Calculated properties

1. gas-phase dissociative ionization e⁻ + PhPO3H2 → Ph⁺ + PO(OH)2 + 2 e⁻, parent molecule: phenylphosphonic acid: PBE0-D3(BJ)//ωB97X-D3(BJ) (remark: not checked against measurements) 0 K thermochemical threshold energy 12.47 eV
2. the gas-phase dissociative ionization e⁻ + HNEt2 → CH3CH2NHCH2CH2 + H⁺ + 2 e⁻, parent molecule: diethylamine: ωB97M-V//ωB97X-D3(BJ) 0 K thermochemical threshold energy 17.75 eV
3. dissociative electron capture by gaseous CHI3 to give CI3 + H⁻: CCSD(T)//ωB97X-D3(BJ) (remark: not checked against measurements) 0 K thermochemical threshold energy 3.13 eV
4. gas-phase dissociative electron attachment e⁻ + Zr(MeCp)Me(OMe) → Zr(MeCp)(OMe) + CH3⁻: ωB97M-V//ωB97X-D3(BJ) (remark: not checked against measurements) 0 K thermochemical threshold energy 3.04 eV